We ran optB86b-vdW on r2SCAN geometries on interstitial copper diffusion in Ta (tantalum) (P42/mnm, #136) (remark: the same calculation in r2SCAN missed its lab check) and found that its highest transition-state energy, with the substitutional dopant as the zero of energy is 3.09 eV.
We ran RPBE on r2SCAN geometries on interstitial manganese diffusion in Ti (titanium) (P63/mmc, #194) (remark: the same calculation in r2SCAN missed its lab check) and found that its highest transition-state energy, with the substitutional dopant as the zero of energy is 1.26 eV.